C [Fd-3m], vanadium (V, which isn't a vacancy) on C's site, charge 0, spin 1/2, about D2d symmetry, nucleus: C with 4 C at 1.53 to 1.55 Å, 3.92 Å from the atom with the most spin, mean of 4 alike / HSE / isotropic ¹³C hyperfine coupling constant -1.23 MHz / ¹³C anisotropic hyperfine parameter b (A∥ = a + 2b) 0.17 MHz / local spin population from Voronoi analysis -0.001 electrons / p contribution to the site's PAW-sphere spin magnetisation -0.001 electrons
4H-SiC, defect pair of Sc substituting for Si and interstitial O, 4H polytype, charge +1, spin 1, on the quasi-cubic site of Si, about C1 symmetry, nucleus: C with 3 Si at 1.82 to 1.85 Å and 1 Sc at 2.08 Å, 3.58 Å from the atom with the most spin / DD-PBE0 on HSE06 geometries (remark: the ground state is unsure) / isotropic ¹³C hyperfine coupling constant 4.06 MHz / ¹³C anisotropic hyperfine parameter b (A∥ = a + 2b) 6.47 MHz / local spin population from Voronoi analysis 0.125 electrons